First-principles data

When tetragonal Ba₂SnPbO₆ (P4/mmm, no. 123) (1 + 1 superlattice) is calculated with r²SCAN, the calculated VBM–CBM gap is 0.00 eV.
We ran HSE on tetragonal Mg₂TiVIr₂Zn₂ (P4̄m2, no. 115) (1 + 1 superlattice) and found that its calculated VBM–CBM gap is 0.00 eV.
When tetragonal MnPt₄Ni₃ (I4/mmm, no. 139) is calculated with PBEsol+DMFT, the calculated VBM–CBM gap is 0.00 eV.
When tetragonal K₂AgF₅ (P4/mmm, no. 123) is calculated with LDA, the calculated VBM–CBM gap is 0.00 eV.
We ran GGA-PBEsol on L12 Ni₃Mn (Pm3̄m, no. 221) and found that its calculated VBM–CBM gap is 0.00 eV. As measured, it has a band gap of 0 eV (ordered fcc, metallic, no gap).
When AgCdInS3 (Cm) is calculated with TPSSh, the calculated VBM–CBM gap is 1.04 eV.
When monoclinic Sr₂CeZrN₄ (P2/c, no. 13) (2 + 2 superlattice) is calculated with HSE, the calculated VBM–CBM gap is 1.67 eV.
When Nb2GaC (R3m) is calculated with LAK, the calculated VBM–CBM gap is 0.00 eV.